HSE06 ΔSCF on r²SCAN+rVV10 geometries predicts that a Cl atom (in Cl4Ta; bonded to Ta) of reacted TaCl5 (split into Cl4Ta (on Al and N) and Cl (on Al)) on bare AlN(10-10) surface (surface concentration Γ = 1.08 nm⁻²) (remark: its lab check passed, but had no case like this; other products may be lower) has a Cl 2p3/2 binding energy (referenced to the vacuum level of the adsorbate-free surface, calibrated to one measured line) of 203.42 eV.
HSE06 ΔSCF on r²SCAN+rVV10 geometries predicts that a Cl atom (in Cl3HMoO; bonded to Mo) of the adsorbed product of the step O-MoCl4* + H2O → O-MoCl3(OH)* + HCl (earlier: MoCl5 binds at O-H and loses Cl as HCl) on hydroxylated monoclinic HfO2(-111), with 2.3 terminal OH and 2.3 bridging OH per nm² (coverage 0.76 per nm²) (remark: its lab check passed, but had no case like this; the product may have lower forms) has a Cl 2p3/2 binding energy (referenced to the vacuum level of the adsorbate-free surface, calibrated to one measured line) of 203.74 eV.
RPBE ΔSCF on r²SCAN+rVV10 geometries predicts that a Cl atom (in Cl3Ti; bonded to Ti) of the adsorbed product of the step TiCl4 → TiCl3* + Cl* on W(110)-(2×1) with 0.5 ML of O in threefold hollow sites (surface concentration Γ = 0.88 nm⁻²) (remark: its lab check passed, but had no case like this; the product may have lower forms) has a BE(Cl 2p3/2) relative to the Fermi edge with single-line experimental calibration of 198.30 eV.
HSE06 ΔSCF on r²SCAN+rVV10 geometries gives a Cl atom (bonded to Si of the surface; one of 2 alike) of reacted MoCl5 (split into Cl3Mo (on Si) and 2 × Cl (on Si)) on bare Si(100) in the p(2×2) buckled-dimer reconstruction (surface concentration Γ = 0.85 nm⁻²) (remark: its lab check passed, but had no case like this; other products may be lower) a Cl 2p3/2 binding energy (referenced to the vacuum level of the adsorbate-free surface, calibrated to one measured line) of 203.97 eV.